Simulation summary

indium antimonide-IV [Cmcm, no. 63], Fe_In (site 2 of 2), 1 in 12 by r2SCAN (remark: doubtful: the cells may differ in a second way, such as a distortion that only some of them made, so their differences needn't come from the stated change) => substitution energy 1.6 eV
ScRuGa3 [Pm-3m, no. 221], Sn_Ga (14-fold site), 1 in 18 by LDA (remark: doubtful: it includes the strain energy of another functional's geometry) => substitution energy -0.1 eV
Pt2Sn3 [R-3c], Bi substituting for Sn, 1 in 18 by rev-vdW-DF2 (remark: doubtful: it includes the strain energy of another functional's geometry) => substitution energy 0.5 eV
Zr5TaGe4 [P4/m, no. 83], Si_Ge, 1 in 12 by optB88-vdW (remark: doubtful: it includes the strain energy of another functional's geometry) => substitution energy -0.3 eV
WTi5C4Si2 [P3m1, no. 156], Ga_Si (next to 6 Ti), 1 in 8 by PBEsol => substitution energy 0.2 eV
InGa4AlP6 [Pmm2], B substituting for Ga (site 2 of 4), 1 in 8 by AM05 (remark: doubtful: it includes the strain energy of another functional's geometry) => substitution energy 1.2 eV
Ba5SrMg4 [P4/mmm], Y substituting for Ba (4-fold site), 1 in 20 by PET-OMAD-S (machine-learned potential) => substitution energy 0.5 eV
ZrCuGeAs [P4/nmm, no. 129], Zn_Cu, 1 in 8 by HSE06 (remark: doubtful) => substitution energy 0.6 eV
MoPd9Ag2 [P4/mmm, no. 123], Mg_Ag, 1 in 4 by r2SCAN => substitution energy -1.7 eV
CaMgAl [P-62m], In substituting for Al (next to 6 Ca and 3 Mg), 1 in 9 by PET-OMat-S (machine-learned potential) => substitution energy -0.6 eV
MgPb4S5 [C2/m, no. 12], Al_Pb (site 1 of 2), 1 in 12 by PET-OMAD-S (machine-learned potential) => substitution energy -0.6 eV
Ga7AlSb8 [Amm2], Ge substituting for Ga (site 3 of 4), 1 in 14 by r2SCAN+SOC (remark: doubtful: it includes the strain energy of another functional's geometry) => substitution energy 1.1 eV
Fe5Pt3 [Cmmm], Pd substituting for Pt (next to 8 Fe and 4 Pt), 1 in 12 by r2SCAN+rVV10 => substitution energy 0.3 eV
defect chalcopyrite zinc gallium selenide, Ag_Zn, 1 in 5 by HSE06 (remark: doubtful: it includes the strain energy of another functional's geometry) => substitution energy 2.4 eV
InAl5P6 [C222, no. 21], S_P (next to 3 Al and 1 In), 1 in 12 by LAK (remark: doubtful: it includes the strain energy of another functional's geometry) => substitution energy 0.7 eV
MnNi3S4 [P-43m, no. 215], As_S, 1 in 16 by MACE-MPA-0 (machine-learned potential) => substitution energy 0.7 eV
Ag4Al7 [P1, no. 1], Zn_Ag (site 2 of 4), 1 in 12 by mBEEF (remark: doubtful: it includes the strain energy of another functional's geometry) => substitution energy 0.1 eV
Ti4Ir7Si6 [Im-3m, no. 229], titanium-site vanadium, 1 in 8 by optPBE-vdW (remark: doubtful: it includes the strain energy of another functional's geometry) => substitution energy 1.3 eV
SnS2 [R-3m], Ta substituting for Sn (site 2 of 2), 1 in 12 by rVV10 => substitution energy -1.6 eV
CrGa4 [R-3m], W substituting for Cr, 1 in 5 by r2SCAN => substitution energy 0.2 eV
stannite Cu2CdSiTe4 [I-42m], As substituting for Cd, 1 in 4 by LDA (remark: doubtful: it includes the strain energy of another functional's geometry) => substitution energy 1.9 eV
ordered In0.25Al0.75P [Pm, no. 6], B_Al (site 2 of 3), 1 in 12 by PET-OMat-S (machine-learned potential) => substitution energy 1.6 eV
Pt6CuSb [Fm-3m, no. 225], Bi_Sb, 1 in 4 by r2SCAN+SOC (remark: doubtful: it includes the strain energy of another functional's geometry) => substitution energy 1.2 eV
antiferrodistortive STO, Ru_Ti, 1 in 8 by optB88-vdW (remark: doubtful: it includes the strain energy of another functional's geometry) => substitution energy 6.9 eV